Simulation summary

| Formula | Space group | System | Method | Remark | Result |
|---|---|---|---|---|---|
| CuH<sub>4</sub>I<sub>2</sub>O<sub>4</sub>Pb<sub>2</sub> | P4mm, no. 99 | - | SevenNet-l3i5 (machine-learned potential) | - | elastic constant C44 6.23 GPa; Poisson's ratio (Hill average) 0.315; longitudinal speed of sound in a polycrystal 2.645 km/s; transverse speed of sound in a polycrystal 1.375 km/s; elastic Debye temperature 173.7 K |
| Sn8TeS7 | Cm | - | rev-vdW-DF2 | - | hole mass (harmonic mean over directions) 1.011 m_e |
| NbSSe<sub>5</sub>Ti<sub>2</sub> | P3m1, no. 156 | +2% isotropic strain within the (0001) plane | vdW-DF-cx | - | density of states within about 0.2 eV of the Fermi level 0.483 states/eV per atom |
| BaCdSe<sub>4</sub>Ti | P2<sub>1</sub>/m, no. 11 | +1% isotropic strain within the (100) plane | EV93 | - | hole mass (harmonic mean over directions) 1.267 m_e |
| AuGeSm | Cmc2<sub>1</sub>, no. 36 | -2% isotropic strain within the (0001) plane | DFT (PBEsol) | - | longest distance from Au to its first shell of neighbours 2.531 Å; strain normal to the (0001) plane 3.625 % |
| Ce2CN2O2 | P-3m1 | - | HSE06 hybrid DFT | - | largest spin moment on one atom 0.967 μB |
| Hg<sub>2</sub>MgS<sub>3</sub> | Cc, no. 9 | - | r2SCAN meta-GGA | - | hole mass (harmonic mean over directions) 0.387 m_e; shear modulus (Hill average) 16.64 GPa; Young's modulus (Hill average) 45.62 GPa; Poisson's ratio (Hill average) 0.371; longitudinal speed of sound in a polycrystal 3.736 km/s |
| La2Cu3Al4Ge | P-4m2 | on the lattice of La2Au3Al4Ge | DFT (PBEsol) | - | calculated band gap 0.00 eV |
| GeLi<sub>2</sub>S<sub>4</sub>Sn | Cm, no. 8 | - | DFT-LDA | doubtful | mean electron mass 0.31 electron masses |
| Hf2Rh2Zn | P4/mbm | - | PET-OMat-S (machine-learned potential) | - | lowest optical phonon at the zone centre (negative if imaginary) -84.28 cm⁻¹ |
| LaMg<sub>3</sub>Zr<sub>2</sub> | P4/mmm, no. 123 | - | SevenNet-l3i5 (machine-learned potential) | - | energy of formation 0.08 eV per atom |
| Al<sub>6</sub>Cu<sub>3</sub>Ru | P3m1, no. 156 | strained +3.6% in shear between [1-100] and [0001] | DFT (PBEsol) | - | density of states within about 0.2 eV of the Fermi level 0.206 states/eV per atom; energy relative to the unstrained cell 4.437 meV/atom; shear stress 2.645 GPa |
| Ge<sub>3</sub>Si<sub>10</sub>Sn | R3m, no. 160 | - | PET-MAD-S 1.6 (machine-learned potential) | without LO-TO splitting | top optical phonon 496 cm⁻¹ |
| AgAu<sub>3</sub>Bi<sub>2</sub>In<sub>2</sub> | Cm, no. 8 | - | r2SCAN meta-GGA | - | density of states within about 0.4 eV of the Fermi level 0.359 states/eV per atom |
| NbO<sub>8</sub>Sc<sub>2</sub>Ta | Pnc2, no. 30 | at p = 4 GPa | r2SCAN meta-GGA | - | mean electron mass 1.69 electron masses |
| Al2TiO5 | Pnnm | +1% biaxial strain in the (010) plane | HSE06 hybrid DFT | - | calculated smallest direct gap 5.612 eV; energy relative to the unstrained cell 1.931 meV/atom; mean in-plane stress, positive in tension 2.870 GPa |
| ScTiIr2 | P4/mmm | - | r2SCAN meta-GGA | - | volume 15.9 Å³ per atom |
| ordered Sn<sub>0.5</sub>Si<sub>0.5</sub>O<sub>2</sub> | P312, no. 149 | P312 configuration, 12% heteroatomic pairs | r2SCAN meta-GGA | - | energy relative to the P63 order 14.50 meV/atom |
| ordered Ga<sub>0.4</sub>Al<sub>0.6</sub>P | Cm, no. 8 | +1.5% [100] uniaxial strain, lateral dimensions fixed | r2SCAN meta-GGA | - | onset of strong absorption (10 per μm) 3.379 eV; reflectance at 589 nm 27.10 %; refractive index at 589 nm 3.171; extinction coefficient at 589 nm 0.000; refractive index at 193 nm 1.546; extinction coefficient at 193 nm 3.023 |
| CdPbRb<sub>4</sub>SnZn | Cm, no. 8 | - | HSE06 hybrid DFT | - | energy of formation -0.18 eV per atom |
| Ir2RhTe8 | P-1 | - | r2SCAN meta-GGA | - | density 9.119 g/cm³; mean distance to the nearest neighbour 2.672 Å; lattice constant a 6.493 Å; lattice constant b 6.493 Å; lattice constant c 6.516 Å; mean distance from the Te site to its first shell of neighbours 2.742 Å |
| Pd<sub>2</sub>Si<sub>2</sub>TiZr | R3m, no. 160 | +2.4% isotropic strain within the (11-20) plane | DFT (PBEsol) | - | hole mass (harmonic mean over directions) 0.721 m_e; median energy of the optical transitions 2.497 eV; energy relative to the unstrained cell 15.20 meV/atom; mean in-plane stress, positive in tension 5.700 GPa |
| ordered Zr<sub>0.5</sub>Ti<sub>0.5</sub>N | C2, no. 5 | -4.5% isotropic strain within the (010) plane | HSE06 hybrid DFT | - | density of states within about 0.4 eV of the Fermi level 0.288 states/eV per atom |
| NbO<sub>6</sub>Si<sub>2</sub> | P-31m, no. 162 | - | TPSS | - | density of states within about 0.2 eV of the Fermi level 0.611 states/eV per atom |
| C4H5N3O2 | P1 | +2% uniaxial strain along [010] | HSE06+D3 | - | calculated band gap 3.41 eV |
| CoPtSi<sub>2</sub> | Pmc2<sub>1</sub>, no. 26 | - | SevenNet-l3i5 (machine-learned potential) | - | energy of formation -0.61 eV per atom |
| Mo<sub>4</sub>NbTi<sub>3</sub> | P4/mmm, no. 123 | - | PET-OMat-S (machine-learned potential) | - | volume 16.1 Å³ per atom |
| BaLaMg<sub>2</sub> | Fm-3m, no. 225 | - | v2-sregTM | - | density of states within about 0.2 eV of the Fermi level 1.100 states/eV per atom; mean Fermi velocity 3.180 10⁵ m/s |
| Li<sub>9</sub>NSe<sub>3</sub> | Pm-3m, no. 221 | - | WC | - | hole mass (harmonic mean over directions) 0.687 m_e |
| PtS<sub>3</sub>Se<sub>3</sub>Sn<sub>2</sub> | P3m1, no. 156 | +0.8% isotropic strain within the (0001) plane | r2SCAN+D3(BJ) | - | energy relative to the unstrained cell 1.437 meV/atom; mean in-plane stress, positive in tension 1.266 GPa |
| Co<sub>4</sub>GaSc<sub>5</sub> | P4/mmm, no. 123 | - | r2SCAN meta-GGA | - | calculated band gap 0.00 eV |
| NbPt2Se4Te2 | Cm | - | rev-vdW-DF2 | - | volume 23.2 Å³ per atom |